At the r2SCAN meta-GGA level, Hf6FeZn2 (P-62m) shows a Fe-projected spin moment magnitude from a calculation with spin-orbit coupling of 1.42 μ_B.